Calculated properties

OFR2 gives Cl1 O4 Rb1 (space group I-42m) (on the lattice of KO4Cl) a calculated energy band gap of 5.8 eV.